Computed values

HfRuIrIn (F-43m) was studied in PBEsol+SOC, where its Tc with μ* = 0.10 equals 0.00 K and its Tc with μ* = 0.16 equals 0.00 K.
hexagonal BaTl2 intermetallic (P6_3/mmc) was studied in r2SCAN meta-GGA, where its Tc with μ* = 0.10 equals 0.00 K and its Tc with μ* = 0.16 equals 0.00 K.
Within r2SCAN meta-GGA, cubic ZrCu2Zn intermetallic (Fm-3m) is found to have a Tc with μ* = 0.10 of 0.16 K and a Tc with μ* = 0.16 of 0.00 K.
Within r2SCAN meta-GGA, rhombohedral MgZr2 intermetallic (R-3m) is found to have a Tc with μ* = 0.10 of 2.1 K and a Tc with μ* = 0.16 of 0.74 K.